Compound	Symmetry	Functional	Energy of mixing from GaPO4 and AlPO4 in the C2221 structure [meV/atom]
monoclinic AlGaP$_{2}$O$_{8}$	C2	PET-OMAD-S (machine-learned potential)	0.826